Calculated properties

* NaDySSe [R3m]: PBEsol magnetization M 1.25 μB per atom
* Ca2PbBiO6 [No. 146], (10-10) biaxial strain, ε = -0.5%: r2SCAN mean density of states in a window of roughly ±0.2 eV centred on EF 0.188 states/eV per atom, total energy per atom referenced to zero strain 0.507 meV atom⁻¹, average in-plane normal stress (+ tensile, − compressive) -0.871 GPa
* C8H8Br4 [No. 14], at 0.5 GPa: r2SCAN+D3(BJ) theoretical minimum direct energy gap 3.580 eV
* MgSiAsP [C2], C2 order: PBEsol hole eff. mass (directional harmonic avg.) 0.292 m_e, ΔE vs. I212121 order 0.200 meV atom⁻¹
* ordered Ba0.5Sr0.5InSb [No. 164], at the lattice parameters of BaSrAg2Sb2: SCAN mean density of states in a window of roughly ±0.2 eV centred on EF 0.257 states/eV per atom
* ordered InHf0.5Zr0.5F5 [No. 8], at the lattice parameters of In2ZrTiF10: r2SCAN (remark: doubtful) hole eff. mass (directional harmonic avg.) 1.185 m_e
* InZrN2 [No. 227]: HSE06 (remark: doubtful: it includes the strain energy of another functional's geometry) ΔE vs. P4/mmm order 52.65 meV atom⁻¹
* Rb2TeO2F4 [No. 87], [100] axis strained uniaxially by -1.5%: evGW@r2SCAN theoretical minimum direct energy gap 8.524 eV, median energy of optical excitations 18.81 eV